Calculated properties

compound  symmetry  functional  bulk modulus [GPa]
Au4In7Sb  P-43m  GGA-PBEsol  71
Cu2Al2SeS3  Pm  GGA-PBEsol  13
NdNi4Ag  F-43m  MACE-MPA-0 (machine-learned potential)  124
AgAl5  P-1  SevenNet-l3i5 (machine-learned potential)  65
Mg2CdZnS4  R3m  GGA-PBEsol  84
Li2Zn2PSb  R3m  SevenNet-0 (machine-learned potential)  41
AcSBr  P4/nmm  vdW-DF2  44
NiPtAu8  P4/m  HSE  162
Al4AsTe3  I4/mmm  HSE  67
HfTiTa8Mo2  P-1  PET-MAD-S 1.6 (machine-learned potential)  145
LiLuS2  P-3m1  GGA-PBEsol  51
CaZnO2  I41/amd  GGA-PBEsol  133